Within DFT (PBEsol), tetragonal Ti₄IrAu (space group P4/mmm) is found to have a lowest optical phonon at the zone centre (negative if imaginary) of 69.52 cm⁻¹, a resistivity from phonons at 300 K (in the basal plane) of 36.10 μΩ cm, a resistivity from phonons at 300 K (along c) of 66.44 μΩ cm, an electron-phonon coupling constant λ of 0.496 and an electrons' mean free path at 300 K of 4.935 nm.
Within DFT (PBEsol), tetragonal TaNbCu₃Ru₃ (space group P4mm) is found to have a volume of 14 Å³ per atom.
Within HSEsol, tetragonal SrCaO₂ (space group I4₁/amd) (-1.5% axial strain in the [110] direction) is found to have a calculated smallest direct gap of 4.904 eV.
cubic RuCuTi₂ (space group Fm3̄m) was studied in HSE12s, where its calculated band gap equals 0.0 eV.